Simulation summary

## BaMoS3 in P321
DFT (r2SCAN) results
largest site-resolved magnetic moment: 0.51 μB
volume magnetization μ_0M: 0.00 T

## NiTh5N4 in R3m
DFT (r2SCAN) results
magnetization M: 0.00 Bohr magnetons per atom

## GeTaS4 in Imm2
r2SCAN+rVV10 results
calculated bandgap: 0.00 eV

## V3GeH in P42/mmc, double counting: fixed, bands: pbesol, kelvin: 600
PBEsol+DMFT at 600 K with a fixed double counting, paramagnetic results
DMFT bandgap E_g in the PM phase: 0.0 eV
DMFT mass enhancement: 1.26
DMFT electronic specific heat coefficient per formula unit: 4.4 mJ/(mol K²)
largest long-time local moment (z component, paramagnetic DMFT): 0.17 μB
largest single-axis instantaneous local moment from dynamical mean-field theory: 1.87 μB